First-principles data

Ge2LaNbO8 [I-4], V_Ge^× (site 2 of 2), 60-site supercell, all Δμ = 0 relative to the elemental phases / TM (remark: doubtful: it includes the strain energy of another functional's geometry) / defect formation energy 7.9 eV
Ti4RhPd [P4/mmm], neutral Rh-on-Ti antisite (next to 4 Pd, 1 Rh and 9 Ti), 54-atom cell, from the pure elements / mBEEF (remark: doubtful: it includes the strain energy of another functional's geometry) / defect formation energy -0.2 eV
BiCGeSc4 [P21/m], V_C^×, 28-site supercell, all Δμ = 0 relative to the elemental phases / HSE06 (remark: doubtful: it includes the strain energy of another functional's geometry) / defect formation energy 2.2 eV
Ba2Ga7Sn [P-4m2], Ga_i^×, 30-site supercell, all Δμ = 0 relative to the elemental phases / HSE06 (remark: doubtful: it includes the strain energy of another functional's geometry) / defect formation energy 2.2 eV
IrLa2O2P2Ru [P-4m2], V_P^×, 32-site supercell, all Δμ = 0 relative to the elemental phases / r²SCAN / defect formation energy 3.6 eV
Ge4MgPd3Sr2 [P-4m2], Mg_Ge^× (site 1 of 3), 30-site supercell, all Δμ = 0 relative to the elemental phases / r²SCAN / defect formation energy -0.2 eV
AgMg6Rh [I4/mmm], V_Rh^×, 72-site supercell, all Δμ = 0 relative to the elemental phases / HSE06 (remark: doubtful: it includes the strain energy of another functional's geometry) / defect formation energy 1.8 eV
Cu2Se3SiTeZn [Cm], Zn_Si^×, 32-site supercell, all Δμ = 0 relative to the elemental phases / SevenNet-l3i5 (machine-learned potential) / defect formation energy -0.1 eV